Task: estimate the r²SCAN+rVV10 result for a single Ni adatom on one layer of pseudomorphic Ni on Cu(100) (remark: this method missed its lab check on metal adatoms; the added element's arrangement is assumed).
Answer: adatom adsorption energy E<sub>ads</sub> (gas-phase atom as zero, negative if bound) -4.086 eV

Task: estimate the RPBE result for a single Cu adatom on Zn-substituted Mo(110) (Zn in 1/4 of the top layer) (remark: the same calculation in r2SCAN+rVV10 missed its lab check on metal adatoms; the added element's arrangement is assumed).
Answer: adatom adsorption energy E<sub>ads</sub> (gas-phase atom as zero, negative if bound) -2.861 eV

Task: estimate the DFT-PBEsol result for a single Mo adatom on two layers of pseudomorphic Ir on Ru(0001) (remark: the same calculation in r2SCAN+rVV10 missed its lab check on metal adatoms; the added element's arrangement is assumed).
Answer: adatom adsorption energy E<sub>ads</sub> (gas-phase atom as zero, negative if bound) -6.260 eV

Task: estimate the rev-vdW-DF2 result for a single Rh adatom on Si(100)-(2×1), with one Cl on each dimer atom (remark: the same calculation in r2SCAN+rVV10 missed its lab check on metal adatoms; the adatom is metastable, as it's lower once it enters or rearranges the surface; it lies within the top layers, so is no ordinary adatom).
Answer: adatom adsorption energy E<sub>ads</sub> (gas-phase atom as zero, negative if bound) -4.931 eV

Q: What does r²SCAN+rVV10 give for a single O atom adsorbed on W(110) (remark: not checked against measurements)?
A: The adatom adsorption energy E<sub>ads</sub> (gas-phase atom as zero, negative if bound) is -7.316 eV.

Q: What does r²SCAN+rVV10 give for a single Cu_ad on Cu-substituted Ta(110) (top-layer Cu atomic fraction 0.25) (remark: this method missed its lab check on metal adatoms; the added element's arrangement is assumed)?
A: The adatom adsorption energy E<sub>ads</sub> (gas-phase atom as zero, negative if bound) is -3.926 eV.

Q: What does r²SCAN+rVV10 give for a single Ru adatom on Mn-substituted Co(0001) (Mn in 1/4 of the top layer) (remark: this method missed its lab check on metal adatoms; functionals disagree on its spin; the added element's arrangement is assumed)?
A: The adatom adsorption energy E<sub>ads</sub> (gas-phase atom as zero, negative if bound) is -5.632 eV.

Q: What does DFT-PBEsol give for an isolated Rh adatom on Rh(111) with in-surface Zn at a concentration of 1/4 ML (remark: the same calculation in r2SCAN+rVV10 missed its lab check on metal adatoms; the added element's arrangement is assumed)?
A: The adatom adsorption energy E<sub>ads</sub> (gas-phase atom as zero, negative if bound) is -5.104 eV.